{"compound": "cubic GaP (110)/orthorhombic Au2O3 (010) heterojunction", "method": "r²SCAN+rVV10 with HSE06 band edges", "barrier height for holes going from GaP to Au2O3 [eV]": 1.24, "barrier height for electrons going from Au2O3 to GaP [eV]": 0.953}